First-principles data

r²SCAN+rVV10 gives Sr-doped antipolar orthorhombic Pbca Hf0.5Zr0.5O2 with 3.12% Sr on the cation sites and 1.56% charge-compensating O vacancies on the O sites (Zr16Hf15SrO63 SQS supercell, one configuration, matched to the polar phase's (001) plane at -3% biaxial strain, own lowest-energy orientation) a CN_eff(O) of 3.4 and an average bond length of O of 2.130 Å.